Q: What does transition-state theory on optB88-vdW//r2SCAN+rVV10 (no better than guessing on published processes) give for the initial uptake of HfI4 after the inhibitor butylphosphonic acid (100 Pa; a layer with a one-molecule gap in each cell wherever it stays) on bare Ru(0001) versus amorphous HfO2 with 6.7 OH per nm² (precursor at 10 Pa) (remark: r2SCAN+rVV10 missed its lab check on sticking probabilities; first steps on ideal surfaces, not a film's selectivity; one patch of a glass that a learned potential made; this approach missed its lab check on selectivity; uptake on HfO2 may be too high; uptake on Ru(0001) is rough)?
A: The log10 of the uptake rate on Ru(0001) over that on HfO2 (150 °C) is -14.5 and the log10 of the uptake rate on Ru(0001) over that on HfO2 (250 °C) is -12.6.

Task: estimate the r2SCAN+rVV10 result for the etch step *Hf + *NH2 + HI(g) → *Hf-I + NH3(g) (HI turning NH2 into NH3) on aminated monoclinic HfO2(001), with 3.8 bridging NH2 and 3.8 bridging OH per nm² (1.06 nm² cell) (remark: not checked against measurements; a better way to the gas may need less; the surface is metastable, as it has a lower form).
Answer: desorption energy of the gaseous product 1.23 eV